Computed values

Within TASK, carbon on the silicon site near the SiO2/Si3N4 interface (1.8 Å into the amorphous SiO2 from interface 2, at a site bonded to 1 N + 3 O) (remark: one site in one model; includes a wider rearrangement of the stack; its depth differs with its charge; the same calculation in HSE06 missed its lab check) is found to have a transition level above valence band of amorphous Si3N4 (0/-2) of 3.78 eV.